| Compound | Symmetry | System | Method | Nearest-neighbour Ce–P distance, charge state +1 [Å] | off-center displacement of Ce (charge state +1) [Å] | Nearest-neighbour Ce–P distance, charge state 0 [Å] | off-center displacement of Ce (charge state 0) [Å] |
|---|---|---|---|---|---|---|---|
| ordered In0.5Al0.5P | P-4m2 | point defect Ce_In | r²SCAN | 2.66 | 0.42 | 2.74 | 0.08 |